First-principles data

Al₄AuGe₂La (R3̄m, no. 166); DFT (PBEsol); resistivity of a square wire of width 8 nm at 300 K 34.0 micro-ohm cm
SSiTi (P4/nmm, no. 129); phonons alone in r2SCAN, at 300 K; electron MFP at 300 K from r²SCAN 14.1 nm
CaIn2Bi (P4/mmm); r2SCAN+rVV10; ΔHf -0.46 eV/atom
CrInO₃ (R3c, no. 161); r2SCAN+U, averaged at 300 K; direction-averaged hole mass 3.37 m_e
AgAuBr₄ (P4̄2c, no. 112); r2SCAN+rVV10; ΔHf -0.18 eV/atom
CaCo2Si2 (I4/mmm); r2SCAN meta-GGA; net magnetic moment μ 0.00 μ_B/atom
Ga₂Li₂PdZn (P3̄m1, no. 164); r2SCAN meta-GGA; ΔHf -0.41 eV/atom
Tl2FeIF4 (Amm2); r2SCAN meta-GGA; minimum energy separation to the next conduction band for states near the CBM 0.22 eV; minimum VB1–VB2 splitting over states near the VBM 0.05 eV